First-principles data

Within RPBE on r2SCAN+rVV10 geometries, one Ru atom on defect-free freestanding single-layer 1T-PtSe2 (remark: the same calculation in r2SCAN+rVV10 missed its lab check; may not be converged; at its deepest site the atom has taken the place of one Pt, which it pushed off) is found to have an E_sheet + E_free atom − E_sheet+atom at the most stable site of 3.57 eV.
An O atom (bonded to 1 In, 1 Ga and 2 Zn; 3.78 Å from the defect) at an O vacancy (charge +2; the missing O was bonded to 4 Zn; nearest metals Zn at 2.1 Å, Zn at 2.6 Å, Zn at 2.8 Å, Zn at 2.9 Å and Ga at 3.5 Å) in amorphous phase of In-Ga-Zn-O with 1:3:6 cation stoichiometry was studied in LAK on r2SCAN geometries (remark: such values missed their lab check; a learned potential made the glass), where its NQCC C_Q for ¹⁷O equals -2.74 MHz.
Within HSE06 on r2SCAN geometries, an O atom (bonded to 3 In; 3.58 Å from the defect) at an O vacancy with one H 2.8 Å away (charge -1; as H on metal; the missing O was bonded to 4 In; the metals nearest to the vacant site are In at 1.8 Å, In at 2.1 Å, In at 2.1 Å, In at 2.6 Å and In at 3.7 Å) in amorphous In2O3 (remark: such values missed their lab check; a learned potential made the glass; it may ionize in a larger cell; metals trap two of the electrons, and in HSE06 such forms are almost never as stable as charge +1) is found to have a NQCC C_Q for ¹⁷O of 6.03 MHz.
(Ca, Hf)-codoped w-AlN with Ca on 16.7% and Hf on 16.7% of cation sites ((0001) film at -3% biaxial strain, one quasi-random Al32Ca8Hf8N48 cell, lowest unconstrained path found for polarization reversal in 48 formula units) was studied in HSE06 on r2SCAN+rVV10 geometries (remark: not checked against measurements), where its polarization switching barrier equals 56.3 meV per formula unit.
Within PBEsol on HSE06 geometries, Mn on Al's site in wurtzite AlN (P63mc) (charge +1, spin 3/2, about Cs symmetry, nucleus: Al with 4 N at 1.87 to 1.89 Å, 3.16 Å from the atom with the most spin, mean of 2 alike) is found to have a ²⁷Al nuclear quadrupole coupling constant (NQCC) of -2.46 MHz and a spin density integrated over the atom's Voronoi cell of 0.017 electrons.
Within RPBE, S diffusion along the coincidence-site-lattice interface between Ir(111) and Al-terminated α-Al2O3(0001) (matched at 3:1 surface cells, rotated by 30°, Al2O3 strained by -1.1% and -1.1%) (remark: the same calculation in r2SCAN missed its lab check; an idealized interface; the cell's two interfaces act on each other across the thin layer) is found to have a S_Ir–V_Ir pair migration barrier along [-101] of 1.85 eV, a S_Ir–V_Ir pair migration barrier along [1-21] of 1.85 eV, a S interstitial(cy) migration barrier along [-101] of 1.13 eV and a S interstitial(cy) migration barrier along [1-21] of 1.13 eV.
Within r²SCAN, an O atom (bonded to 1 In and 3 Zn; 2.92 Å from the defect) at an O vacancy holding two H (charge +2; as one H on metal and a hydroxyl; the missing O was bonded to 2 In and 2 Zn; nearest metals Zn at 2.2 Å, In at 2.2 Å, Zn at 2.3 Å, In at 2.6 Å and In at 2.9 Å) in amorphous indium-zinc oxide (2:1 In:Zn) (remark: not checked against measurements; a learned potential made the glass; includes a lasting rearrangement of the glass; without the cell's charged background, about 0.2 eV higher per unit of positive charge; with the core hole its sign may differ) is found to have an initial-state O 1s core-level shift (CLS) from the mean O binding energy in the defect-free film of 0.03 eV and an initial-state O 1s core-level binding energy shift relative to the same atom in the defect-free structure of 0.20 eV.
MoO2(acac)2 adsorbed on Mo(321) precovered with 5.4 Si per nm² (1.67 nm² cell, acac: acetylacetonate) was studied in optB88-vdW//rev-vdW-DF2 (remark: the same calculation in rev-vdW-DF2 missed its lab check on clean surfaces), where its Ead (negative = bound) equals -4.11 eV.
scission of surface-bound Al(CH3)3 into surface-bound Al(CH3)2 and CH3 on Pt(111) was studied in harmonic transition-state theory on r2SCAN+rVV10//rev-vdW-DF2 (remark: the same calculation in rev-vdW-DF2 missed its lab check on barriers; a reactant or product has no intact minimum; further bonds break past the saddle), where its log10 of the reaction probability per gas-surface collision at 300 °C equals 0.0.
Sr on Ga's site in wurtzite GaN (P63mc) (charge 0, spin 1/2, about Cs symmetry, nucleus: Ga with 4 N at 1.93 to 1.95 Å, 3.29 Å from the atom with the most spin) was studied in PBEsol on HSE06 geometries (remark: the isotropic part lacks core polarization), where its isotropic hyperfine parameter a(⁶⁹Ga) equals -9.23 MHz and its anisotropic part (A∥ − a_iso)/2 of the ⁶⁹Ga hyperfine interaction equals 0.41 MHz.
A nearest-neighbor As_B–V_B pair in zinc-blende BAs (charge -1, atom: B with 4 As at 2.05 to 2.08 Å, 3.4 Å from the defect) was studied in r2SCAN ΔSCF (remark: such values missed their lab check, which had only other elements; one k-point can split like atoms by about 0.3 eV), where its B 1s core-level shift relative to the perfect crystal equals -0.69 eV, its initial-state contribution to the B 1s core-level shift relative to the perfect crystal equals -0.68 eV and its final-state contribution to the B 1s core-level shift relative to the perfect crystal equals -0.01 eV.
An O atom (bonded to 1 In, 1 Ga and 2 Zn; 3.57 Å from the defect) at an O vacancy holding one H (charge -1; as H on metal; the missing O was bonded to 2 Ga and 1 Zn; nearest metals Ga at 1.6 Å, Zn at 1.7 Å, Ga at 1.9 Å, Ga at 2.9 Å and Zn at 3.4 Å) in amorphous phase of In-Ga-Zn-O with 1:3:2 cation stoichiometry was studied in r²SCAN (remark: such values missed their lab check; a learned potential made the glass; it may ionize in a larger cell; metals trap two of the electrons, and in HSE06 such forms are almost never as stable as charge +1), where its NQCC C_Q for ¹⁷O equals 2.97 MHz and its asymmetry ηQ of the quadrupole coupling tensor equals 0.25.
A Zr atom (bonded to 6 O at 1.98 to 2.79 Å; 2.3 Å from the defect's centre; 1.7 Å into the amorphous ZrO2 from the interface) at an O vacancy (charge +2; 1.8 Å into the amorphous ZrO2 from the interface) in a stack of a-ZrO2/a-Al2O3 stack was studied in HSE06 (remark: one small model of the interface; includes a wider rearrangement of the stack), where its ground-state intrinsic atomic orbital (IAO) charge on the zirconium atom equals 1.62 e.
The Ir_Mo defect in Mo3Si (No. 223) was studied in r²SCAN, where its QTAIM atomic charge q(Ir) equals -1.15 e, its atomic magnetic moment of iridium equals 0 μB, its relaxation volume ΔV_rel equals -0.5 Å3, its nearest Ir–Mo separation equals 2.49 angstrom and its nearest Ir–Si separation equals 2.72 angstrom.
An O atom (in C10H10LaO3; bonded to 2 O) of the adsorbed product of the step O-La(C5H5)2* + O3 → O-La(C5H5)(C5H5O3)* (earlier: LaCp3 binds at O-H and loses Cp as CpH) on low-cristobalite SiO2 (101) facet terminated by single silanols at 4.9/nm² (coverage 0.61 per nm²) was studied in r2SCAN on r2SCAN+rVV10 geometries (remark: the product may have lower forms), where its atoms-in-molecules (AIM) charge on O in the ground state equals -0.06 e.
Within HSE06 on r2SCAN geometries, an O atom (bonded to 4 Zn; 3.70 Å from the defect) at interstitial H (charge +1; as a hydroxyl; nearest metals Zn at 2.3 Å, Zn at 2.4 Å, Zn at 2.4 Å, Ga at 2.6 Å and Zn at 3.1 Å) in amorphous gallium-zinc oxide (1:5 Ga:Zn) (remark: such values missed their lab check; a learned potential made the glass; includes a lasting rearrangement of the glass) is found to have a NQCC C_Q for ¹⁷O of -1.38 MHz.
Within LAK on r2SCAN geometries, InSb:Te (F-43m, N_Te = 2.3×10²⁰ cm⁻³, 1.56% of Sb sites) (periodic array of neutral dopants, at the undoped r2SCAN+rVV10 lattice, no spin-orbit coupling) (remark: the same calculation in HSE06 missed its lab check; the sampled k-points may miss some valleys) is found to have a Fermi level with the valence band maximum set to zero of 1.102 eV, a shift of the absorption edge to higher energy of 0.801 eV, an electron conductivity effective mass of 0.169 mₑ and a ħω_p of 1.36 eV.
Within r²SCAN, an O atom (bonded to 1 In and 2 Ga; 2.56 Å from the defect) at an O vacancy holding one H (charge -1; as H on metal; the missing O was bonded to 1 In and 2 Ga; nearest metals Ga at 1.6 Å, In at 1.7 Å, Ga at 2.1 Å, Ga at 3.2 Å and Ga at 3.8 Å) in amorphous indium-gallium oxide (1:2 In:Ga) (remark: such values missed their lab check; a learned potential made the glass; metals trap two of the electrons, and in HSE06 such forms are almost never as stable as charge +1) is found to have a NQCC C_Q for ¹⁷O of 4.22 MHz and an asymmetry ηQ of the quadrupole coupling tensor of 0.85.
The etch step (*Si)2(*SiCl)SiCl + FNO(g) → (*Si)(*SiCl)SiClF + *Si(NO) (FNO breaking the Si-Si back bond) on Cl-Si(100) surface (2×1, 1 Cl on each dimer atom) (1.18 nm² cell) was studied in HSE06-D3(BJ)//r2SCAN+rVV10 (remark: its k-points omit Γ, so the gap may be too wide), where its computed band gap of the thin slab before the reaction step, including surface states equals 1.95 eV, its slab valence band maximum (VBM) including surface states, relative to vacuum, before reaction equals -6.55 eV and its E_LUMO − E_vac of the slab before reaction equals -4.60 eV.
The band of the antisymmetric N-C stretch of CH3 bonded to N (mixed with the rock of CH3 bonded to N; the higher in wavenumber of 2 such; one mode per cell) at the reacting site before the step SiMe3* → SiMe2* + Me* (earlier: SiMe3(NMe2) dissociates at its bond to NMe2) on clean (111) surface of iridium (1.0 nm² cell) was studied in rev-vdW-DF2, where its bond length averaged over the stretching bonds equals 1.476 angstrom.
N2H4* + O* → NH2NH* + OH* on Ru(10-15) (8.9 O/nm² precoverage) (1.35 nm² cell) was studied in optB88-vdW//rev-vdW-DF2 (remark: the same calculation in rev-vdW-DF2 missed its lab check on clean surfaces' barriers; the layer rearranges into a higher form than its reference, and a lower one may exist; the search may have missed a lower arrangement of the layer), where its reaction barrier referenced to the separately adsorbed reactants equals 0.39 eV, its reverse reaction barrier with respect to separately adsorbed products equals 0.39 eV and its transition-state destabilization relative to the clean surface, both energies referenced to the gas (positive = less stable) equals 0.76 eV.
wurtzite Al0.67Sc0.33N with Ca on 4.17% of the cation sites and Hf on 4.17% of the cation sites (stress-free, one quasi-random Al28Sc16Hf2Ca2N48 cell, uniform polarization reversal through the layered hexagonal structure) was studied in r²SCAN (remark: not checked against measurements), where its polarization switching barrier equals 74.1 meV per formula unit, its reaction energy of polarization switching, E_final − E_initial, without dopant rearrangement equals 12.5 meV per formula unit and its ½ΔP on switching, c-axis component equals 104.7 μC cm⁻².
bilayer MgI2 (parallel, AbC BcA stacking) (sites lettered from the bottom, anions in capitals) was studied in r2SCAN+rVV10, where its distance from the top atomic plane of the lower layer to the bottom atomic plane of the upper layer equals 3.589 angstrom, its interlayer shear mode of rigid layers equals 12.0 cm⁻¹ and its rigid-layer LBM frequency equals 25.1 cm⁻¹.
An O atom (bonded to 1 In and 3 Zn; 2.67 Å from the defect) at interstitial H (charge -1; as H on metal; nearest metals Zn at 1.6 Å, Zn at 1.8 Å, Zn at 2.2 Å, Zn at 3.3 Å and Zn at 3.3 Å) in amorphous indium-zinc oxide (1:5 In:Zn) was studied in r²SCAN (remark: such values missed their lab check; a learned potential made the glass; usually not the lowest form at this charge; includes a lasting rearrangement of the glass), where its NQCC C_Q for ¹⁷O equals -2.97 MHz and its asymmetry ηQ of the quadrupole coupling tensor equals 0.82.